{"compound": "a-HfO2 on a-In3GaZn2O8", "system": "added Ag atom (bonded to 3 O at 2.18 to 2.35 Å and 1 Zn at 2.59 Å; 0.5 Å into the amorphous In3GaZn2O8 from the interface) at interstitial Ag (charge +1; 0.5 Å into the amorphous In3GaZn2O8 from the interface) in a stack", "method": "r2SCAN ΔSCF on HSE06 geometries", "remark": "atoms' shifts narrowly missed their lab check; one small model of the interface; includes a wider rearrangement of the stack; atoms move off their sites", "difference of the Ag 3d binding energy from that of gaseous AgCl (the solid's counted from the valence band maximum of amorphous In3GaZn2O8, and the gas's from the vacuum level) [eV]": -9.46}